Computed values

amorphous SiO2 film surface with an areal OH density of 4.1/nm², reaction O-[C3H9Si]* + HfCp(OMe)3 → O-Hf(C5H5)(OMe)2* + [C3H9Si]OMe (HfCp(OMe)3 = (cyclopentadienyl)trimethoxohafnium) at a full inhibitor layer of (dimethylamino)trimethylsilane (bound by SiMe3(NMe2) + H* → SiC3H9* + C2H7N; 2.8 per nm²), less one molecule per cell,, 1.45 nm² cell, gas at 10 Pa
functional: transition-state theory on ωB97M-V//r2SCAN+rVV10
remark: not checked against measurements; an unconfirmed saddle; one patch of a glass that a learned potential made; the separated products may be too high; the slab has a lower form; with estimated vibrations
log10(net TOF / s⁻¹) at 150 °C, without competing reactions: -14.5
log10(net TOF / s⁻¹) at 250 °C, without competing reactions: -12.7
log10(net TOF / s⁻¹) at 350 °C, without competing reactions: -11.5

hydroxylated m-ZrO2(-111) surface (4.5 bridging OH/nm²), reaction C4H12NSi* + H2 → C4H13NSi + H* at a full inhibitor layer of bis(dimethylamino)dimethylsilane (bound by SiMe2(NMe2)2 + H* → SiC4H12N* + C2H7N; 2.3 per nm²), 1.33 nm² cell, gas at 10 Pa
functional: transition-state theory on rev-vdW-DF2//r2SCAN+rVV10
remark: r2SCAN+rVV10 missed its lab check on layers' densities and losses; a higher saddle may lie on the way
log10(net TOF / s⁻¹) at 150 °C, without competing reactions: -19.4
log10(net TOF / s⁻¹) at 250 °C, without competing reactions: -15.3
log10(net TOF / s⁻¹) at 350 °C, without competing reactions: -12.5
log10(net TOF / s⁻¹) at 450 °C, without competing reactions: -10.5